Calculated properties

ωB97M-V/SMD//B3LYP-D4 predicts that the second intermediate in the aqueous cleavage of the Si-H bond of SiH2(NH2)-H (a cluster model of hydrogen-rich nitride or polysilazane) by F⁻ (3 further explicit waters, etchant at 1 mol/L, associative path; at this point: adduct) has a Wiberg bond order between the central Si and the leaving H of 0.89, an IAO-derived charge of the silicon center of 1.05 e, an IAO atomic charge on the departing H atom of -0.22 e and a Wiberg index of the Si–F bond just formed of 0.44. ωB97M-V/SMD//B3LYP-D4 gives the second transition state in the aqueous cleavage of the Si-H bond of Si(SiH3)2F-H (a cluster model of silicon) by water (helped by H3PO4) (3 further explicit waters, etchant at 1 mol/L, associative path; at this point: H transfer) a Wiberg bond order between the central Si and the leaving H of 0.80, an IAO-derived charge of the silicon center of 0.76 e and an IAO atomic charge on the departing H atom of -0.26 e. ωB97M-V/SMD//B3LYP-D4 gives the intermediate in the aqueous cleavage of the Si-H bond of Si(SiH3)(SnH3)(OH)-H (a cluster model of SiGeSn) by HF2⁻ (3 further explicit waters, etchant at 1 mol/L, associative path; at this point: adduct) a Wiberg bond order between the central Si and the leaving H of 0.87, an IAO-derived charge of the silicon center of 1.10 e, an IAO atomic charge on the departing H atom of -0.18 e and a Wiberg index of the Si–F bond just formed of 0.48. ωB97M-V/SMD//B3LYP-D4 predicts that the transition state in the aqueous cleavage of the Si-H bond of SiH(GeH3)2-H (a cluster model of SiGe) by water (helped by H3PO4) (3 further explicit waters, etchant at 1 mol/L, direct path with no adduct; at this point: Si-O forms, Si-H breaks and 4 H transfers) has a Wiberg bond order between the central Si and the leaving H of 0.40, an IAO-derived charge of the silicon center of 0.51 e, an IAO atomic charge on the departing H atom of -0.22 e and a bond order (Wiberg) of the nascent Si–O bond of 0.35. ωB97M-V/SMD//B3LYP-D4 gives the second transition state in the aqueous cleavage of the Si-H bond of Si-H at a corner of a ten-atom cage cut from silicon and capped with H, as on a (111) face (a cluster model of silicon) by water (helped by NH3) (3 further explicit waters, etchant at 1 mol/L, associative path; at this point: Si-H breaks) a Wiberg bond order between the central Si and the leaving H of 0.18, an IAO-derived charge of the silicon center of 0.53 e and an IAO atomic charge on the departing H atom of -0.46 e. ωB97M-V/SMD//B3LYP-D4 gives the second transition state in the aqueous oxidation of the Si-H bond of SiH(NH2)2-H (a cluster model of hydrogen-rich nitride or polysilazane) by H2O2 (3 further explicit waters, etchant at 1 mol/L, multistep oxidation; at this point: 2 H transfers) a Wiberg bond order between the central Si and the leaving H of 0.87, an IAO-derived charge of the silicon center of 1.25 e and an IAO atomic charge on the departing H atom of -0.21 e. ωB97M-V/SMD//B3LYP-D4 predicts that the second transition state in the aqueous cleavage of the Si-H bond of Si(OSiH3)2(SiH3)-H (a cluster model of silicon's native oxide) by NH2O⁻ (3 further explicit waters, etchant at 1 mol/L, associative path; at this point: Si-H breaks and H transfer) has a Wiberg bond order between the central Si and the leaving H of 0.09, an IAO-derived charge of the silicon center of 1.48 e and an IAO atomic charge on the departing H atom of -0.38 e. ωB97M-V/SMD//B3LYP-D4 gives the second transition state in the aqueous cleavage of the Si-H bond of SiF3-H by F⁻ with NH4⁺ (3 further explicit waters, etchant at 1 mol/L, its parts already together, associative path; at this point: Si-O forms) a Wiberg bond order between the central Si and the leaving H of 0.82, an IAO-derived charge of the silicon center of 1.79 e, an IAO atomic charge on the departing H atom of -0.26 e and a bond order (Wiberg) of the nascent Si–O bond of 0.08. ωB97M-V/SMD//B3LYP-D4 predicts that the fourth intermediate in the aqueous oxidation of the Si-H bond of SiH(NH2)2-H (a cluster model of hydrogen-rich nitride or polysilazane) by H2O2 (3 further explicit waters, etchant at 1 mol/L, multistep oxidation; at this point: adduct) has a Wiberg bond order between the central Si and the leaving H of 0.76, an IAO-derived charge of the silicon center of 1.26 e and an IAO atomic charge on the departing H atom of -0.27 e. ωB97M-V/SMD//B3LYP-D4 gives the second transition state in the aqueous oxidation of the Si-H bond of Si(OH)3-H by H2O2 with HCl (3 further explicit waters, etchant at 1 mol/L, its parts already together, multistep oxidation; at this point: H-O forms, Si-H breaks, O-O breaks and 2 H transfers) a Wiberg bond order between the central Si and the leaving H of 0.60, an IAO-derived charge of the silicon center of 1.70 e and an IAO atomic charge on the departing H atom of -0.19 e.